According to r2SCAN on HSE06 geometries, zinc in an interstitial position in diamond-cubic germanium (space group Fd-3m) (at the measured lattice, charge +1, spin 1/2, about Td symmetry, nucleus: Ge with 4 Ge at 2.45 to 2.51 Å and 1 Zn at 2.57 Å, 2.57 Å from the atom with the most spin, mean of 4 alike) (remark: probably depends on the cell's size; the isotropic part lacks core polarization) has an isotropic hyperfine coupling A_iso of the ⁷³Ge nucleus of -31.4 MHz and a ⁷³Ge dipolar hyperfine constant T (A∥ = a_iso + 2T) of 0.45 MHz.
According to r2SCAN on HSE06 geometries, technetium on the germanium site in rutile germanium dioxide (charge +1, spin 1, about C2h symmetry, nucleus: Ge with 6 O at 1.85 to 1.91 Å, 3.48 Å from the atom with the most spin, mean of 4 alike) (remark: the ground state is unsure; the isotropic part lacks core polarization) has an isotropic hyperfine coupling A_iso of the ⁷³Ge nucleus of -2.91 MHz and a ⁷³Ge dipolar hyperfine constant T (A∥ = a_iso + 2T) of -0.21 MHz.